{"formula": "hexagonal La2O3", "case": "Br-for-O substitution, substitutional site 1a, first coordination shell 6 × La and 6 × O, average site-to-neighbour distance 2.94 Å", "xc": "hybrid DFT (HSE06)", "remark": "this charge state isn't settled", "shortest Br–La bond length, q = -1 [Å]": 2.93, "Br off-site displacement, q = -1 [Å]": 0.00}